Computed values

We ran hybrid DFT (HSE06) on the complex formed by a niobium-on-hafnium substitution and an aluminum-on-hafnium substitution (Nb<sub>Hf</sub>–Al<sub>Hf</sub>) in monoclinic HfO<sub>2</sub> (P2<sub>1</sub>/c) (charge -1, spin 1/2, about C1 symmetry, nucleus: Hf with 7 O at 2.03 to 2.25 Å, 3.38 Å from the atom with the most spin) and found that its spin-up minus spin-down electron count in the atom's Voronoi cell is 0.004 electrons, its site-projected net spin of s character (PAW sphere) is 0.001 electrons and its d-projected spin magnetization within the atom's PAW sphere is 0.004 electrons. We ran PBEsol on HSE06 geometries on Se on C's site in 4H-SiC (P63mc) (4H polytype, charge +1, spin 1/2, on the hexagonal site of C, about Cs symmetry, nucleus: C with 4 Si at 1.87 to 1.89 Å, 3.17 Å from the atom with the most spin) and found that its spin-up minus spin-down electron count in the atom's Voronoi cell is 0.020 electrons.